Calculations on B3 AlSb with DFT-r2SCAN yield a Fröhlich-model mass m* of valence-band holes of 0.43 m₀ and a Fröhlich effective mass for electrons of 0.37 m₀.
Calculations on 3R-WS2 (space group R3m) with DFT-r2SCAN yield a Fröhlich-model mass m* of valence-band holes of 0.67 m₀ and a Fröhlich effective mass for electrons of 0.59 m₀.
With DFT-r2SCAN, we obtain for B₄Mg (space group Pnma, no. 62) a Fröhlich-model mass m* of valence-band holes of 0.33 m₀ and a Fröhlich effective mass for electrons of 0.69 m₀.
With DFT-r2SCAN, we obtain for Ag₂CdS₂Se₂Sn (space group C2, no. 5) a Fröhlich-model mass m* of valence-band holes of 0.63 m₀ and a Fröhlich effective mass for electrons of 0.088 m₀.